unsupported 6-cation-layer (010) slab cleaved from ferroelectric o-Hf₀.₅Zr₀.₅O₂ (Pca21), polar along c, Hf and Zr ordered in alternate layers, after adsorption of 2 NH₃ on each face of the 27 Å² cell; r²SCAN+rVV10 (remark: not checked against measurements; the bare film is only metastable; sensitive to the arrangement of H); Δ(E_vac − E_VBM) relative to the bare film (bulk VBM, mean of the two faces) -3.20 eV